Computed values

| Compound | Symmetry | Case | Method | Result |
|---|---|---|---|---|
| orthorhombic Ta3N5 | - | +6.75% [001]/[010] shear strain | r²SCAN | E_strain 22.67 meV atom⁻¹; shear stress 8.300 GPa |
| CuAlSiTe4 | I-4 | under biaxial strain of -3% in the (001) plane | PBEsol | E_strain 6.782 meV atom⁻¹; mean in-plane normal stress in the tension-positive convention -1.327 GPa |